Simulation summary

When the (100) surface of monoclinic MgBeB4C4 [Cm] is calculated with r2SCAN+rVV10 (remark: may be polar), the specific surface energy is 1.65 J m⁻².
When the (110) surface of Sr2NiN2 [I4/mmm] is calculated with r2SCAN+rVV10, the specific surface energy is 0.78 J m⁻².